Calculations on Ga2AlSbTe3 (space group No. 8) with PBEsol0 yield a theoretical band-gap energy of 1.38 eV.
With vdW-DF3-opt1, we obtain for Sn2PbSi5 (space group P-42m) (-0.75% uniaxial strain along [001]) a cell volume per atom of 25.7 Å3/atom.
Calculations on GaAl3P3Sb (space group No. 8) (uniaxial [010] strain of -1%) with DFT-r2SCAN yield a theoretical band-gap energy of 0.60 eV.
With r2SCAN+D3(BJ)+SOC, we obtain for BaCa4Cd (space group P4/mmm) (+1.5% biaxial strain in the (001) plane) a DOS within ~0.2 eV of EF of 0.978 states/eV per atom, an energy relative to the unstrained structure of 1.374 meV/atom and an avg. in-plane stress (+ = tension) of 0.369 GPa.